We ran PBEsol on F<sub>O</sub> (site 3 of 4) in PdCuP<sub>2</sub>O<sub>7</sub> in C2, No. 5 (1/21 substitution) (remark: not the ground state) and found that its largest on-site spin moment is 0.554 μ_B.
When LaRhNiSnAs(100) in P4/nmm, No. 129 (d<sub>slab</sub> = 8.6 Å) is calculated with r²SCAN, the work function Φ is 4.02 eV.
When the (110) surface of La3ScZn4 in P4/mmm (12.3 Å film) is calculated with PBEsol, the theoretical band-gap energy is 0.00 eV.
We ran r²SCAN on Cu<sub>7</sub>Al<sub>6</sub> in R-3m, No. 166 and found that its ΔE<sub>f</sub> is -0.16 eV atom⁻¹.
We ran SevenNet-0 (machine-learned potential) on Co<sub>Mn</sub> in Y<sub>3</sub>Mn<sub>2</sub>Ni<sub>7</sub> in C2/m, No. 12 (1/6 substitution) and found that its ΔE<sub>sub</sub> is -0.16 eV.
We ran BEEF-vdW on a (10-10)-oriented film of CaAg<sub>2</sub>In (thickness t ≈ 8 Å (ordered-cell indices)) and found that its work function Φ is 3.60 eV.
When Na<sub>Mg</sub> in MgMoF<sub>5</sub> in C2/c, No. 15 (1/4 substitution) is calculated with r²SCAN (remark: not the ground state), the ΔE<sub>sub</sub> is 1.81 eV.
When the (010) surface of CdHg2Se3 in Cc (13.0 Å film) is calculated with HSE06, the theoretical smallest direct gap is 1.177 eV.
When AgAuCu<sub>2</sub>F<sub>12</sub> in C2, No. 5 is calculated with SevenNet-l3i5 (machine-learned potential), the atomic volume is 13.0 Å³ per atom.
We ran rev-vdW-DF2 on a sheet of OsOCl2 in Immm (1 layer) (remark: doubtful) and found that its work function Φ is 5.08 eV.
We ran HSE06 on Cl substituting for Te (site 5 of 6) in HfMo3Se2Te6 in P3m1 (1 in 24) (remark: doubtful: it includes the strain energy of another functional's geometry) and found that its ΔE<sub>sub</sub> is 0.28 eV.
When V<sub>5</sub>Cu(010) in Cmmm, No. 65 (d<sub>slab</sub> = 6.0 Å) is calculated with BEEF-vdW, the work function Φ is 4.91 eV.